Calculated properties

crystal  symmetry  system  method  remark  result  experimental value
trigonal GaSc2N3  P3m1  -  PET-OMAD-S (machine-learned potential)  -  atomic volume 13.1 A^3/atom  -
HfTiSe3Te  -  sheet  PBEsol  doubtful  work function 5.05 eV  -
cubic As  Pm-3m  -  PET-OMAD-S (machine-learned potential)  -  compression modulus 82 GPa  As (R-3m): bulk modulus = 63.1 GPa (298 K)
InGaS2  R3m  on the lattice of InGaSe2  PBE+D3(BJ)  -  lowest ω_opt(Γ) (< 0 if imaginary) 56.72 cm⁻¹  -